{"formula": "W2SiP", "sg": "P4mm", "xc": "SOGGA11", "lowest q = 0 optical phonon frequency ν_opt (minus sign if imaginary) [cm⁻¹]": 135.7}
{"formula": "Hg2SiSe3S", "sg": "P1, #1", "xc": "r2SCAN meta-GGA", "ε(0)": 16.7}